First-principles data

BaF8K2U (I-4m2, tetragonal); r2SCAN+U; V/N 17.7 Å³/atom
C6Cd2N6Os (P-31m, trigonal); r2SCAN; V/N 15.5 Å³/atom
CCo2GaLa2 (Immm, orthorhombic); r2SCAN; V/N 18.9 Å³/atom
CuGeNi (P4/nmm, tetragonal); r2SCAN; V/N 12.9 Å³/atom
Ba6In2Ni (P2_1/c, monoclinic); r2SCAN; V/N 46.5 Å³/atom
CaNi2Sb (R-3m); r2SCAN; V/N 19.5 Å³/atom
Ba2InSe4 (P-1, triclinic); r2SCAN+rVV10; V/N 31.6 Å³/atom
Al2Rh3V (P4/mmm, tetragonal); r2SCAN; V/N 13.4 Å³/atom